First-principles data

## CdZnTe2 (Pna21)
M05-2X results
computed smallest direct gap: 4.339 eV

## Cu2CdGeTe4 (I-42m), +2% uniaxial strain along [001], other dimensions held
B1WC results
computed smallest direct gap: 0.583 eV

## Zn2PtO4 (Cmmm, #65)
DFT (LDA) results
computed smallest direct gap: 1.113 eV

## delafossite YCuO2 (R-3m, #166)
DFT-HSE06 results
computed smallest direct gap: 4.027 eV
shear modulus (Hill average): 39.04 GPa
Young's modulus (Hill average): 106.1 GPa
elastic constant C11: 194.4 GPa
elastic constant C12: 65.92 GPa
elastic constant C13: 86.60 GPa

## Pt2SbN3 (P21, #4), lattice fixed to that of Pt2AsN3
DFT-HSE06 results
computed smallest direct gap: 1.067 eV

## Sr3GeO (Pnma, #62)
DFT-r2SCAN results
computed smallest direct gap: 0.645 eV

## Ca3In4O9 (R32)
DFT-r2SCAN results
computed smallest direct gap: 2.284 eV

## MgCd4Zn3S8 (P3m1, #156), uniaxial strain ε = +1.6% along [0001]
DFT-HSE06 results
computed smallest direct gap: 2.298 eV

## Ge6SnSSe6 (R3m, #160)
r2SCAN+rVV10 results
computed smallest direct gap: 0.429 eV

## C2H12B2N2 (P21/c)
HSE06+D3(BJ) results
computed smallest direct gap: 7.793 eV

## In2Si2S5O (Cm, #8), lattice fixed to that of Al2Si2S5O
DD-r2SCANH results
computed smallest direct gap: 2.599 eV

## InAl3As2Bi2 (P3m1, #156)
r2SCAN50 results
computed smallest direct gap: 1.206 eV

## Ba3SrMg2Si4O14 (Cm, #8), uniaxial strain ε = +2% along [010]
DFT-HSE06 results
computed smallest direct gap: 6.329 eV
energy relative to the unstrained cell: 2.312 meV/atom
uniaxial stress, positive in tension: 2.669 GPa

## magnesium boron nitride (P4/mmm, #123), uniaxial strain ε = +1.5% along [001]
evGW0@r2SCAN results
computed smallest direct gap: 2.355 eV

## CuInBr4 (C2/m, #12)
PBE0 results
computed smallest direct gap: 2.025 eV

## BaSrAl4S8 (C222, #21), +2% biaxial (100) strain at constant perpendicular cell length
PBEsol+D3(BJ) results
computed smallest direct gap: 3.876 eV

## BiTe2I4 (P-1, #2)
rev-vdW-DF2 results
computed smallest direct gap: 0.656 eV

## ZrTa3O6 (R-3, #148)
DFT-HSE06 results
computed smallest direct gap: 2.197 eV

## cotunnite-type calcium hydride (Pnma, #62)
DFT-HSE06 results
computed smallest direct gap: 4.912 eV

## SnGeO4 (Cmmm, #65), -2.4% isotropic strain within the (100) plane
sX-LDA results
computed smallest direct gap: 3.263 eV

## C6H6N2OSe2 (P21, #4)
DFT (LDA) results
computed smallest direct gap: 1.264 eV

## Cd5HgSSe5 (P3m1, #156)
AM05 results
computed smallest direct gap: 0.477 eV

## SrTiNiAs2 (I-4m2, #119), lattice fixed to that of SrVNiAs2
DFT-HSE06 results
remark: doubtful
computed smallest direct gap: 0.590 eV

## Ga6PAs5 (Cm, #8), -3% isotropic strain within the (010) plane
HSE06@PBE results
computed smallest direct gap: 1.456 eV